DFT results

Within DFT-PBEsol, a (001) slab of orthorhombic Mo6Ag [Fmmm] (d_slab = 15.8 Å) is found to have a specific surface energy of 3.28 J/m².

Within DFT-r2SCAN, gallium incorporated on the cobalt sublattice in monoclinic Pb2CoWO6 [C2/m] (1 of 4 replaced) (remark: not the ground state) is found to have a total spin moment ms of the cell of 8 μB.

Silver incorporated on the cobalt sublattice (14-fold site) in monoclinic RuCo2Ni2Al5 [Cm] (1 of 6 replaced) was studied in DFT-PBEsol, where its substitution energy E_sub equals 1.35 eV.

Within optPBE-vdW, a neutral Pd vacancy (next to 3 Au, 6 Pd and 3 Zn) in Pd5Au2Zn2 [C2/m] (36-atom cell, from the pure elements) (remark: doubtful: it includes the strain energy of another functional's geometry) is found to have an energy of formation of 1.00 eV.

Within M08-HX, Cu2HgSiTeS3 [Cm] is found to have a theoretical band gap of 3.77 eV.

The (101) surface of MoNi4 [I4/m] (6.0 Å film) was studied in AM05 (remark: doubtful: it includes the strain energy of another functional's geometry), where its specific surface energy equals 3.47 J/m².

Within r2SCAN+rVV10, monoclinic PbMn2I6 [C2/m] is found to have a net spin moment of 1.11 μB/atom.

A (11-20) slab of rhombohedral Sc2PAs [R-3m] (d_slab = 5.6 Å) was studied in r2SCAN+D3(BJ)+SOC, where its electron work function equals 4.30 eV.

A (010) slab of monoclinic WTi2VC4 [C2/m] (d_slab = 7.5 Å) was studied in DFT (LDA), where its electron work function equals 4.35 eV.

Arsenic incorporated on the selenium sublattice in tetragonal Ca2SeTe [P4/mmm] (As doping level: 10%) was studied in DFT (LDA) (remark: doubtful: differences from other cells or methods may come from unequal k-meshes, smearings or other settings), where its largest atomic spin magnetic moment equals 0.145 μB.

K2NiBr5 [I4mm] was studied in DFT (LDA), where its largest atomic spin magnetic moment equals 0.648 μB.

Within DFT (LDA), the (11-20) surface of CuGe [P63/mmc] (11.3 Å film) is found to have a density of states N(E) averaged over approximately EF ± 0.2 eV of 0.392 states/eV per atom.

Within DFT-r2SCAN, bromine incorporated on the tellurium sublattice in orthorhombic La2NTe [Cccm] (1 of 8 replaced) is found to have an a of 5.850 Å, a lattice parameter b of 13.44 Å, a c lattice constant of 5.933 Å, an average distance from the dopant site to its 16 nearest neighbors of 3.805 Å and a relative change in mean atomic volume of -0.383 %.

Within DFT (LDA), a neutral nickel interstitial in trigonal Ni4Ag3In3 [P-3m1] (supercell size: 30 atoms, reference: pure elements) (remark: doubtful: it includes the strain energy of another functional's geometry) is found to have an energy of formation of -0.44 eV.

Within r2SCAN+D3(BJ), a neutral vacancy on the oxygen sublattice (site 3 of 4) in monoclinic BaAl4O7 [C2/c] (supercell size: 48 atoms, reference: pure elements) is found to have an energy of formation of 6.42 eV.

A (100) slab of tetragonal CaGa4 [I4/mmm] (d_slab = 6.5 Å) was studied in r2SCAN+D3(BJ)-ATM (remark: doubtful: it includes the strain energy of another functional's geometry), where its specific surface energy equals 0.91 J/m².